DFT results

crystal & symmetry & system & functional & remark & top zone-centre optical mode [cm⁻¹] \\
\hline
CoRhAl & F-43m & - & PET-OMat-S (machine-learned potential) & without LO-TO splitting & 283 \\
C18H12Br4 & P-1, #2 & - & rVV10 & without LO-TO splitting & 3128 \\
SrSn3Ti4O12 & Amm2 & - & MACE-MPA-0+D3(BJ) (machine-learned potential) & without LO-TO splitting & 815 \\
Li2SrSe2 & P-3m1 & - & DFT (PBEsol) & without LO-TO splitting & 352 \\
Ti4GeC2P & P-6m2, #187 & - & PET-MAD-S 1.6 (machine-learned potential) & without LO-TO splitting & 578 \\
Cu2GeO3 & Cc, #9 & - & SevenNet-l3i5 (machine-learned potential) & doubtful: it relaxed to a cell whose proportions differ from the given one's by over 8%; without LO-TO splitting & 710 \\
La3Ga & P4/mmm, #123 & - & DFT (r2SCAN) & without LO-TO splitting & 122 \\
NaNCO & R3m & at 8 GPa & DFT (LDA) & without LO-TO splitting & 2362 \\